First-principles data

formula	symmetry	case	functional	calculated VBM–CBM gap [eV]
NaH	Fm-3m	(001) surface, 16.8 Å film	DFT (PBEsol)	3.26
Hg2Mg	-	(001)-oriented film, slab thickness of about 14 Å, surface indexed in the ordered cell	DFT (r2SCAN)	0.00
orthorhombic NiGe	Pnma	(010) surface, 5.2 Å film	vdW-DF-cx	0.00
ZrHf3N4	#166	(11-20) facet, 8.0 Å thick film	DFT (PBEsol)	0.00